With r²SCAN+U, we obtain for MnTcO3 (C2/c) a magnetic moment per atom of 0.00 μ_B/atom. With r2SCAN, we obtain for SnCa3O4 (P-1) a magnetic moment per atom of 0.00 μ_B/atom. Calculations on TiEuPrO4 (Pc) with r²SCAN+U (remark: 4f moments left out; the magnetic order is undecided) yield a magnetic moment per atom of 0.99 μ_B/atom. Calculations on NiSr3O5 (P21/m) with r²SCAN+U yield a magnetic moment per atom of 0.00 μ_B/atom. Calculations on FeLi2F4 (P21/c) with r²SCAN+U yield a magnetic moment per atom of 0.00 μ_B/atom. With r²SCAN+U, we obtain for FeNi6O7 (P63/mmc) a magnetic moment per atom of 0.00 μ_B/atom. With r2SCAN, we obtain for Ti2AuZnSb3 (Cm) a magnetic moment per atom of 0.00 μ_B/atom. With r²SCAN+rVV10, we obtain for TaRuBiO7 (C2) a magnetic moment per atom of 0.00 μ_B/atom. With r²SCAN+U, we obtain for ZrNiZnO5 (P-1) a magnetic moment per atom of 0.00 μ_B/atom. Calculations on Rh2NiSb3 (R-3c) with r²SCAN+rVV10 yield a magnetic moment per atom of 0.00 μ_B/atom. Calculations on MoFeO3 (C2/m) with r²SCAN+U yield a magnetic moment per atom of 0.40 μ_B/atom. With r2SCAN, we obtain for V4La2Li3O12 (P42/mmc) a magnetic moment per atom of 0.00 μ_B/atom.